Computed values

At the DFT (r2SCAN) level, the HfGe2N4(103) surface in P4122, #91 (remark: may be polar) shows a surface energy of 1.58 J/m².